crystal & space group & system & theory & average volume per atom [Å^3/atom] \\
\hline
tetragonal Sr2Ir & I4/mcm, tetragonal & - & DFT (PBE) & 30 \\
rhombohedral LaMgFeH7 & R-3m, rhombohedral & - & DFT (r2SCAN) & 9 \\
rhombohedral Li2Ba3P2 & R-3m, rhombohedral & - & DFT (r2SCAN) & 32 \\
ScSiTe & P4/nmm & - & r²SCAN+D4 & 21 \\
trigonal Sc2AlF9 & P-3m1, trigonal & - & DFT (r2SCAN) & 15 \\
cubic Sr2CoVO6 & Fm-3m, cubic & - & r²SCAN+U & 11 \\
tetragonal Cr5Ge3 & I4/mcm, tetragonal & ISPIN = 1 & DFT (r2SCAN) & 12 \\
cubic HfRuGa3 & Pm-3m, cubic & - & DFT (r2SCAN) & 16 \\